Simulation summary

| compound | symmetry | system | theory | remark | result |
|---|---|---|---|---|---|
| C on Se's site in free-standing monolayer 1T-ZrSe2 | - | - | dielectric-dependent range-separated hybrid r2SCAN | depends on the cell's size; one charge is never the lowest in HSE06 (negative U); such values missed their lab check | (1+/0) CTL above the VBM 0.42 eV; (1+/0) CTL below the CBM 1.40 eV; (+1/0) charge transition level relative to the vacuum level -6.07 eV; (0/1−) CTL above the VBM 0.75 eV; (0/1−) CTL below the CBM 1.07 eV; (0/-1) charge transition level relative to the vacuum level -5.74 eV |
| hafnium oxide (HfO<sub>2</sub>) | #137 | Ta interstitial defect | HSE06 hybrid DFT | a lower state may be missing; spin-orbit coupling matters here, and is left out; less sure for a partly filled d or f shell; the host's gap may be too narrow; this method missed its lab check | (3+/1+) CTL above the VBM 3.98 eV; (3+/1+) CTL below the CBM 2.33 eV |